First-principles data

* non-crystalline In–Ga–Zn oxide with [In]:[Ga]:[Zn] = 2:1:2, Zn atom (bonded to 4 O; 2.66 Å from the defect) at an O vacancy (charge +2; the missing O was bonded to 1 In, 1 Ga and 1 Zn; nearest metals Zn at 2.7 Å, Zn at 2.7 Å, Ga at 2.8 Å, In at 3.1 Å and Ga at 3.6 Å): HSE06 on r2SCAN geometries (remark: such values missed their lab check; a learned potential made the glass; includes a lasting rearrangement of the glass) quadrupole coupling C_Q of ⁶⁷Zn 47.3 MHz
* the reaction Mo(CH2CHCH2)4* → Mo(CH2CHCH2)3(CH2CHCH)* + H* on Mo(110) precovered with 9.1 NH per nm², 1.75 nm² cell: harmonic transition-state theory on rev-vdW-DF2 (remark: this method missed its lab check on clean surfaces' barriers; the layer has a lower arrangement that the search missed; the layer rearranges into a higher form than its reference, and a lower one may exist; a lower path may have been missed; any barrier to entering the layer is left out; may be too fast, as any rise to the separated fragments isn't counted) log10 of the reaction probability per collision from the gas (300 °C, if the layer doesn't block it) 0.0
* 4H-silicon carbide, point defect Ir(Si), 4H polytype, charge -2, spin 3/2, on the hexagonal site of Si, about C3v symmetry, nucleus: Ir with 4 C at 2.06 to 2.08 Å, part of the defect and with the most spin: DFT-HSE06 net spin on the atom (in its Voronoi cell) 1.290 electrons, net s spin on the atom (in its PAW sphere) 0.064 electrons, net p spin on the atom (in its PAW sphere) 0.059 electrons, net d spin on the atom (in its PAW sphere) 0.916 electrons
* silicon-doped c-BN (F-43m) (Si on 1.56% of B sites, 1.3×10²¹ Si atoms per cm³), periodic charge-neutral doping, pristine r2SCAN lattice constants, SOC not included: TASK on r2SCAN geometries (remark: not checked against measurements) band velocity relative to the undoped band's (corrected for the array's band folding, at the Fermi surface) 1, spectral weight kept by the unfolded band (at the Fermi surface) 96 %, share of the band on Si (at the Fermi surface) 6.3 %, share of the band on the replaced atom before doping (at the Fermi surface) 0.9 %
* reaction AlH3(N(CH3)3)* → AlH2(N(CH3)3)* + H* on Ru(0001) precovered with 1.3 hfac per nm², 1.59 nm² cell, hfac: hexafluoroacetylacetonate: rev-vdW-DF2 (remark: this method missed its lab check on clean surfaces' barriers; the clean surface's value is doubtful; the clean surface's cell may differ in width) energy of the transition state less that on the clean surface, both relative to the gas -0.47 eV
* gas-phase Ir(hfac)(CO)2 + Si2H6 oxidative addition yielding Ir(SiH3)2(hfac)(CO)2, hfac: hexafluoroacetylacetonate: ωB97X-D3(BJ) activation entropy at 298 K and 1 bar (from separated reactants, singlet path) -172.9 J/(mol K), zero-point contribution to the activation enthalpy (from separated reactants, singlet path) 4.3 kJ/mol
* zircon-type hafnium silicate, F(O)–H(i) center, charge -1, spin 1/2, about C1 symmetry, nucleus: F with 1 Si at 1.98 Å, 1 H at 2.03 Å and 2 Hf at 2.25 to 2.26 Å, part of the defect, 2.26 Å from the atom with the most spin: r2SCAN on HSE06 geometries (remark: this charge is never the stable one) net spin on the atom (in its Voronoi cell) 0.029 electrons
* a-GaZnO (Ga:Zn = 1:1), O atom (neighbours Ga at 1.88 Å (which has 5 O), Zn at 1.91 Å (4 O), Zn at 1.98 Å (5 O), Zn at 2.34 Å (5 O)), quenched, defect-free, sample ID 4: r2SCAN ΔSCF (remark: not checked against measurements; a learned potential made the glass) core-level O 1s binding-energy shift (relative to its element's mean in the defect-free film) -0.31 eV
* α-cristobalite SiO2(101) with a single-silanol density of 4.9 nm⁻², band of the O-H stretch of weakly hydrogen-bonded OH bonded to Hf and Si (one mode per cell) at the reacting site after the step Ga-O-H* + HfCl4 → Ga-O-HfCl3* + HCl (earlier: GaMe3 binds at O-H and loses Me as CH4, then H2O replaces the grafted group's Me with OH, releasing CH4 (twice)), supercell cross-section 1.6 nm²: rev-vdW-DF2 (remark: such values missed their lab check in r2SCAN+rVV10; the product may have lower forms) harmonic wavenumber 3390 cm-1
* V_O close to the interface of SiO2 with unstrained Si0.25Ge0.75(001), z = 0.0 Å into a-SiO2 (z = 0 at interface 1), bonding neighbors: 2 Si: DFT-HSE06 (remark: one site in one model; shallow levels aren't counted) stable charge across the gap of Si0.25Ge0.75 0.00 e
* InGaZnO4 (R3m) with H on 1% of the O sites (4.9×10²⁰ cm⁻³), crystal with Ga and Zn in separate layers, periodic array of neutral dopants, site beside 1 Ga and 3 Zn, at the undoped r2SCAN lattice, no spin-orbit coupling: DFT-r2SCAN (remark: not checked against measurements) calculated band gap of the undoped host 1.749 eV
* beta-gallium oxide, point defect W(Ga), charge +1, spin 1, on the Ga site with 6 O at a mean 2.00 Å, about C1 symmetry, nucleus: Ga with 4 O at 1.83 to 1.85 Å, 3.38 Å from the atom with the most spin: DD-PBE0 on HSE06 geometries (remark: the isotropic part lacks core polarization) isotropic ⁶⁹Ga hyperfine coupling a 35.5 MHz, axial ⁶⁹Ga hyperfine coupling b (A∥ = a + 2b) 1.42 MHz